DFT results

| Crystal | Symmetry | System | Functional | Result |
|---|---|---|---|---|
| K5AgO2Se | P4/mmm, tetragonal | - | r2SCAN meta-GGA | Hill-averaged shear modulus GH 11.89 GPa; VRH Young's modulus 31.01 GPa; elastic stiffness constant C11 48.98 GPa; elastic stiffness constant C12 8.20 GPa; elastic stiffness constant C13 15.77 GPa |
| Cd3HgS4 | Amm2, orthorhombic | +1.5% biaxial strain parallel to (010) | DFT (PBEsol) | reciprocal of the direction-averaged inverse hole effective mass 0.305 mₑ; median energy of optical excitations 4.636 eV; strain energy Es 2.673 meV atom⁻¹; average of the two in-plane principal stresses (tension taken as positive) 1.159 GPa |